compound  space group  system  theory  average O 1s binding energy (core-hole method) [eV]  maximum O 1s BE difference between sites [eV]
K3AgW2O8  C2/c  element: O  r2SCAN, with a core hole  529.21  0.31
SO3  P21/c  -  r2SCAN, with a core hole  529.97  1.39